Calculated properties

With ωB97M-V/C-PCM//B3LYP-D4, we obtain for the aqueous oxidation of the Si-Si bond of SiF3-SiH2BH3⁻ (a cluster model of boron-doped silicon) by HO2⁻ (stepwise oxidative pathway, 1 M etchant, 3 added explicit waters) (remark: this method missed its lab check; continuum solvation is poor at so high a charge) a Gibbs free energy of the reactant complex relative to the separated reactants at 25 °C of 30.2 kJ mol⁻¹, a ΔG(INT) vs. separated reactants (adduct, 25 °C) of -16.8 kJ mol⁻¹, a ΔG‡ of TS2 for Si–O formation with Si–Si cleavage, O–O cleavage and H transfer at 25 °C, measured from the separated reactants of 21.7 kJ mol⁻¹ and a G(product complex) − G(separated reactants) at 25 °C of -579.1 kJ mol⁻¹. With ωB97M-V/SMD//B3LYP-D4, we obtain for the aqueous-phase reaction of the HF<sub>2</sub>⁻ anion with the cyclic silicon nitride cluster SiF<sub>2</sub>NH(SiH<sub>2</sub>NH) that breaks the Si–N bond of SiF<sub>2</sub>-NH (associative attack at 1 molar etchant, with 3 more water molecules included explicitly) (remark: this method missed its lab check) a Gibbs free energy of the reactant complex relative to the separated reactants at 25 °C of 26.5 kJ mol⁻¹, a ΔG of the first intermediate (adduct) vs. separated reactants at 25 °C of -10.6 kJ mol⁻¹, a G(TS2, 2 H transfers) − G(separated reactants) at 25 °C of -10.0 kJ mol⁻¹, a free energy of intermediate 2 (an adduct) with respect to the isolated reactants at 25 °C of -69.9 kJ mol⁻¹, a G<sub>rel</sub> of the 3rd intermediate (adduct, T = 25 °C, zero at isolated reactants) of -71.3 kJ mol⁻¹ and a free energy of the third transition state (Si-N bond breaking) with respect to the isolated reactants at 25 °C of -69.2 kJ mol⁻¹.